{"compound": "monoclinic Nb6C5(110) deposited on tetragonal TmOI(001)", "method": "r²SCAN+rVV10", "shortest nearest-neighbour distance across the interface [Å]": 2.94, "potential step due to the interface dipole [eV]": 0.38}